## Pd ad-cluster of 6 atoms on Cu(100), lowest heaped or upright form
r2SCAN+rVV10 results
shortest Pd-Pd distance within the cluster: 2.62 Å
shortest distance to a surface Cu atom: 2.46 Å
net Bader charge on the cluster: -1.06 e
net Hirshfeld spin moment on the cluster: 0.0 μB
adhesion energy against the free cluster frozen in this shape (positive if bound): 13.67 eV

## elementary step CHOH* + * → HCO* + H* on Mo(110)
harmonic transition-state theory on rev-vdW-DF2 results
remark: this method missed its lab check on barriers
log10 of the forward rate constant in s⁻¹ (200 °C): 8.4
log10 of the forward rate constant in s⁻¹ (300 °C): 9.3
log10 of the forward rate constant in s⁻¹ (400 °C): 10.0
log10 of the backward rate constant in s⁻¹ (300 °C, per site at unit coverages): -4.4

## a free-standing (101) film of 6 cation layers cut from polar orthorhombic (Pca21) Hf0.5Zr0.5O2, polar axis c, Hf and Zr in alternate planes, 1×2 cell, with 1 × (O²⁻ added on the positive face and O²⁻ taken off on the negative face) per 74 Å² cell
r2SCAN on r2SCAN+rVV10 geometries results
remark: not checked against measurements
surface energy (mean of both faces): 1.79 J/m2
energy relative to the bulk monoclinic (P21/c) phase: 740.6 meV per cation
energy of the crystal that it was cut from relative to the bulk monoclinic (P21/c) phase: 54.6 meV per cation
energy change from the bare film (per pair of charges put on the faces, negative if favorable): -0.663 eV
vacuum level at the polarization's positive face minus that at its negative face: 0.58 eV

## XeF2 adsorbed on Si(100)-(2×1), with one H on each dimer atom, coverage 0.85 per nm², intact
HSE06-D3//r2SCAN+rVV10 results
remark: not checked against measurements; at best metastable, as a reacted form is lower in r2SCAN+rVV10
adsorption energy (negative if bound): -0.30 eV